Rb<sub>4</sub>Ce<sub>3</sub>VS<sub>8</sub> (R-3m, No. 166) by HSE06 -> calculated VBM–CBM gap 1.39 eV
PtCuAgIn (F-43m, No. 216) by r2SCAN -> average volume per atom 16.1 Å³ per atom
CaAg<sub>2</sub>Zn<sub>2</sub> (I4/mmm, No. 139) by r2SCAN -> ε<sub>2</sub> at 0.5 eV excluding the intraband (Drude) term 137, ε<sub>2</sub> at 0.75 eV excluding the intraband (Drude) term 58, ε<sub>2</sub> at 1 eV excluding the intraband (Drude) term 28, ε<sub>2</sub> at 1.25 eV excluding the intraband (Drude) term 26, ε<sub>2</sub> at 1.5 eV excluding the intraband (Drude) term 17, ε<sub>2</sub> at 2 eV excluding the intraband (Drude) term 6.6
K<sub>2</sub>Cu<sub>5</sub>(OH)<sub>4</sub>Cl<sub>8</sub>·2H<sub>2</sub>O (Pc, No. 7) by r2SCAN -> single-crystal elastic constant C11 44.7 GPa, single-crystal elastic constant C12 17.4 GPa, single-crystal elastic constant C13 14.7 GPa, single-crystal elastic constant C22 37.4 GPa, single-crystal elastic constant C23 12.8 GPa, single-crystal elastic constant C33 44.2 GPa